First-principles data

FeCo2InN in P4/mmm, No. 123; PBEsol; lattice constant a: 3.796 Å; lattice constant c: 3.808 Å